Within harmonic transition-state theory on optB88-vdW//rev-vdW-DF2, the reaction Al(Me-amd)(CH3)2* → Al(CH3)2* + Me-amd* on Al/Co-terminated CoAl(110) (Me-amd: N,N'-dimethylacetamidinate) (remark: the same calculation in rev-vdW-DF2 missed its lab check on barriers; a bond is so stretched that an adsorbate may be little more than its pieces; the barrier may be far too high, as the path may not begin at the reactant's lowest pose) is found to have a log10 of the forward rate constant in s⁻¹ (200 °C) of 7.5, a log10 of the forward rate constant in s⁻¹ (300 °C) of 8.3 and a log10 of the forward rate constant in s⁻¹ (400 °C) of 8.8.
WHBr* dissociation to WBr* + H* at the (110) surface of tungsten was studied in harmonic transition-state theory on r²SCAN+rVV10//rev-vdW-DF2 (remark: the same calculation in rev-vdW-DF2 missed its lab check on barriers), where its log10 of the forward rate constant in s⁻¹ (200 °C) equals 7.9, its log10 of the forward rate constant in s⁻¹ (300 °C) equals 8.8, its log10 of the forward rate constant in s⁻¹ (400 °C) equals 9.5 and its log10 of the backward rate constant in s⁻¹ (300 °C, per site at unit coverages) equals 9.4.
the reaction SiF4* → SiF3* + F* on Si-terminated C49-TiSi2(021) (axes a < c < b) was studied in harmonic transition-state theory on r²SCAN+rVV10//rev-vdW-DF2 (remark: the same calculation in rev-vdW-DF2 missed its lab check on barriers; DFT didn't follow the whole path), where its log10 of the forward rate constant in s⁻¹ (200 °C) equals 6.6, its log10 of the forward rate constant in s⁻¹ (300 °C) equals 7.5, its log10 of the forward rate constant in s⁻¹ (400 °C) equals 8.1, its log10 of the backward rate constant in s⁻¹ (300 °C, per site at unit coverages) equals 3.3 and its log10 of the reaction probability per collision from the gas (300 °C) equals -5.7.
Within harmonic transition-state theory on rev-vdW-DF2, the surface reaction NH3(ads) + O(ads) → NH2(ads) + OH(ads) on Al/Ni-terminated NiAl(110) (remark: this method missed its lab check on barriers) is found to have a log10 of the forward rate constant in s⁻¹ (200 °C, per site at unit coverages) of 4.4, a log10 of the forward rate constant in s⁻¹ (300 °C, per site at unit coverages) of 5.7, a log10 of the forward rate constant in s⁻¹ (400 °C, per site at unit coverages) of 6.6 and a log10 of the backward rate constant in s⁻¹ (300 °C, per site at unit coverages) of 10.1.
Within harmonic transition-state theory on r²SCAN+rVV10//rev-vdW-DF2, the reaction MoH2(Cp)* → MoH2* + (Cp)* on Mo(321) (remark: the same calculation in rev-vdW-DF2 missed its lab check on barriers; the barrier may be far too high, as the path may not begin at the reactant's lowest pose; DFT didn't follow the whole path) is found to have a log10 of the forward rate constant in s⁻¹ (200 °C) of -1.7, a log10 of the forward rate constant in s⁻¹ (300 °C) of 1.2, a log10 of the forward rate constant in s⁻¹ (400 °C) of 3.1 and a log10 of the backward rate constant in s⁻¹ (300 °C, per site at unit coverages) of -0.6.
Within harmonic transition-state theory on r²SCAN+rVV10//rev-vdW-DF2, *CH2CHCH → *CHCHCH + *H on CoSi2(111) (Si-terminated) (remark: the same calculation in rev-vdW-DF2 missed its lab check on barriers) is found to have a log10 of the forward rate constant in s⁻¹ (200 °C) of 9.0, a log10 of the forward rate constant in s⁻¹ (300 °C) of 9.8, a log10 of the forward rate constant in s⁻¹ (400 °C) of 10.3 and a log10 of the backward rate constant in s⁻¹ (300 °C, per site at unit coverages) of 8.8.
the reaction HI* → H* + I* on Al-terminated γ-TiAl(110) was studied in harmonic transition-state theory on optB88-vdW//rev-vdW-DF2 (remark: the same calculation in rev-vdW-DF2 missed its lab check on barriers; the path may rise further; only an estimate, as no saddle converged), where its log10 of the forward rate constant in s⁻¹ (200 °C) equals 12.5, its log10 of the forward rate constant in s⁻¹ (300 °C) equals 12.7, its log10 of the forward rate constant in s⁻¹ (400 °C) equals 12.8, its log10 of the backward rate constant in s⁻¹ (300 °C, per site at unit coverages) equals -1.6 and its log10 of the reaction probability per collision from the gas (300 °C) equals -0.1.
the surface dissociation step H2O2(ad) → 2 OH(ad) on nickel(111) was studied in harmonic transition-state theory on RPBE//rev-vdW-DF2 (remark: the saddle is mainly another motion than the bond's breaking), where its log10 of the forward rate constant in s⁻¹ (200 °C) equals 12.0, its log10 of the forward rate constant in s⁻¹ (300 °C) equals 12.2, its log10 of the forward rate constant in s⁻¹ (400 °C) equals 12.3, its log10 of the backward rate constant in s⁻¹ (300 °C, per site at unit coverages) equals -13.6 and its log10 of the reaction probability per collision from the gas (300 °C) equals -3.1.
Within harmonic transition-state theory on optB88-vdW//rev-vdW-DF2, dissociation of H from adsorbed SiH2OC(CF3)(CHC(CF3)(O)), leaving SiHOC(CF3)(CHC(CF3)(O))* with H* also adsorbed, at Cu(111) (remark: the same calculation in rev-vdW-DF2 missed its lab check on barriers) is found to have a log10 of the forward rate constant in s⁻¹ (200 °C) of 8.3, a log10 of the forward rate constant in s⁻¹ (300 °C) of 9.0, a log10 of the forward rate constant in s⁻¹ (400 °C) of 9.5 and a log10 of the backward rate constant in s⁻¹ (300 °C, per site at unit coverages) of 11.2.
Within harmonic transition-state theory on RPBE//rev-vdW-DF2, the reaction SiHOH* → OH* + SiH* on Si-terminated Mo3Si(110) is found to have a log10 of the forward rate constant in s⁻¹ (200 °C) of 6.7, a log10 of the forward rate constant in s⁻¹ (300 °C) of 7.7, a log10 of the forward rate constant in s⁻¹ (400 °C) of 8.4 and a log10 of the backward rate constant in s⁻¹ (300 °C, per site at unit coverages) of 9.5.
the elementary step Al(CH3)2Br* + * → Al(CH3)Br* + CH3* on Al-terminated Al3Ta(110) was studied in harmonic transition-state theory on rev-vdW-DF2 (remark: this method missed its lab check on barriers; no saddle was found on the path), where its log10 of the forward rate constant in s⁻¹ (200 °C) equals 11.9, its log10 of the forward rate constant in s⁻¹ (300 °C) equals 12.5, its log10 of the forward rate constant in s⁻¹ (400 °C) equals 12.9, its log10 of the backward rate constant in s⁻¹ (300 °C, per site at unit coverages) equals 13.1 and its log10 of the reaction probability per collision from the gas (300 °C) equals 0.0.
CH3CH(CH)NC(CH3)O* dissociation to CH3CH(C)NC(CH3)O* + H* at the (0001) surface of cobalt was studied in harmonic transition-state theory on RPBE//rev-vdW-DF2, where its log10 of the forward rate constant in s⁻¹ (200 °C) equals 8.8, its log10 of the forward rate constant in s⁻¹ (300 °C) equals 9.6, its log10 of the forward rate constant in s⁻¹ (400 °C) equals 10.2 and its log10 of the backward rate constant in s⁻¹ (300 °C, per site at unit coverages) equals 8.1.